Computed values

formula, space group, system, theory, result
La2CuGa4Al3, C222, "In substituting for Al (5-fold site), 1 in 9", HSE06, substitution energy 0.40 eV
Sc8InS4, "I4/m, No. 87", -, r2SCAN, lattice constant a 12.18 Å; lattice constant c 3.625 Å; density 3.723 g/cm³; mean distance to the nearest neighbour 2.558 Å; shortest distance between two atoms 2.489 Å
δ-Pd2Al3, "P-3m1, No. 164", "Rh(Al) (6-fold site), on 1 of 27 sublattice sites", r2SCAN, substitution energy 2.37 eV
MoRuNi, "P21/m, No. 11", -, PBEsol+DMFT, largest lasting moment of a d shell in the paramagnet 0.092 μB; largest instantaneous moment of a d shell 1.773 μB; mass enhancement of the quasiparticles 1.273
Zr2Pt2SSe7, "P3m1, No. 156", "Bi(Se) (site 3 of 7), on 1 of 21 sublattice sites", r²SCAN+D3(BJ), substitution energy 2.89 eV
AuGaSe2, "P42/m, No. 84", "As(Se), on 1 of 16 sublattice sites", HSE06, lattice constant a 6.558 Å; lattice constant c 6.454 Å; mean distance from the doped site to its 3 nearest neighbours 2.419 Å; change in volume per atom 1.575 %
AlVO4, "P2/c, No. 13", "Ge(Al), on 1 of 4 sublattice sites", HSE06, lattice constant a 4.360 Å; lattice constant b 5.388 Å; lattice constant c 4.674 Å; mean distance from the doped site to its 6 nearest neighbours 1.905 Å; change in volume per atom 1.500 %
Fe5Co3Pt2(101) slab, "P4/mmm, No. 123", 10.8 Å slab, HSE06, theoretical band gap 0.00 eV